{"compound": "Br6 Cu2 K2 Pd1", "space_group": "C2/m", "method": "r²SCAN+rVV10", "CBM effective mass [m_0]": 2.30}